Calculated properties

compound & symmetry & theory & electronic density of states near the Fermi level (within about 0.2 eV) [states/eV per atom] \\
\hline
Ni3CuSn2 & #187 & r2SCAN meta-GGA & 0.429 \\
Na2Mg2GeSe & Pmm2 & PBE+D3 & 0.241 \\